DFT results

With GGA-PBEsol, we obtain for adsorbed atomic I on the (111) surface of Cu (Fm-3m) (unreconstructed, with the A step (close-packed, with a square microfacet), on the vicinal (557) surface with terraces 12.4 Å wide, one I per 7.6 Å of step, with I in the terrace's middle, in an fcc hollow, bonded to 3 Cu of the terrace) (remark: converged only to about 0.04 eV) a change in the work function from the clean surface's of -0.16 eV.